First-principles data

* Co1 Cu1 Pt2 in No. 160: DFT-PBEsol magnetic moment 0.57 μB/atom